Crystal & Space group & System & Theory & Remark & Result \\
\hline
zinc-blende GaP & F-43m & interstitial Au, in the lowest form on its migration path & r2SCAN meta-GGA & a rival form or path lies close; not checked against measurements & relaxation volume (charge -1, Fermi level at the valence band top) 23.3 Å³; relaxation volume (charge -1, Fermi level at the conduction band bottom) 26.4 Å³ \\
wurtzite GaN & P6₃mc & Sn–vacancy complex (Sn_Ga–V_Ga), global-minimum configuration found for each charge state & HSE06 hybrid DFT & not checked against measurements & relaxation volume (charge -2, Fermi level at the valence band top) 8.9 Å³; relaxation volume (charge -2, Fermi level at the conduction band bottom) -3.3 Å³; slope of the formation energy with tensile biaxial strain in the (001) plane (charge -2, Fermi level at the valence band top) -182 meV/%; slope of the formation energy with tensile strain under uniaxial stress along [100] (charge -2, Fermi level at the valence band top, minimum over orientations) -62 meV/%; slope of the formation energy with tensile strain under uniaxial stress along [100] (charge -2, Fermi level at the valence band top, maximum over orientations) -61 meV/% \\
MgO & Fm-3m & Rh on Mg's site, in its lowest form at each charge & DD-r²SCAN & not checked against measurements & relaxation volume (charge -1, Fermi level at the valence band top) 9.3 Å³; relaxation volume (charge -1, Fermi level at the conduction band bottom) -1.1 Å³ \\
wurtzite ZnO & - & Li–S complex (Li_Zn–S_O), global-minimum configuration found for each charge state & DD-r²SCAN & not checked against measurements & relaxation volume (charge +1, Fermi level at the valence band top) 10.8 Å³; relaxation volume (charge +1, Fermi level at the conduction band bottom) 13.3 Å³; slope of the formation energy with tensile biaxial strain in the (001) plane (charge +1, Fermi level at the valence band top) -147 meV/%; slope of the formation energy with tensile strain under uniaxial stress along [100] (charge +1, Fermi level at the valence band top, minimum over orientations) -48 meV/%; slope of the formation energy with tensile strain under uniaxial stress along [100] (charge +1, Fermi level at the valence band top, maximum over orientations) -36 meV/% \\